Simulation summary

r2SCAN+rVV10 gives a 4-atom Ti cluster on bare monoclinic HfO2(-111) (lowest flat-lying form) a closest Ti···Ti contact within the cluster of 2.35 Å, a d_min(O_surf) of 2.03 Å, a cluster charge by Bader (QTAIM) partitioning of 1.78 e, a net Hirshfeld spin moment of the cluster of 3.9 μB and an E_adh, frozen free-cluster reference (positive = bound) of 8.77 eV.